{"compound": "PbSnGe2F8", "space_group": "P1", "method": "PBE0", "remark": "doubtful: it includes the strain energy of another functional's geometry", "formation energy referenced to the P21 phases of SnGeF4 and PbGeF4 [meV per atom]": -2.044}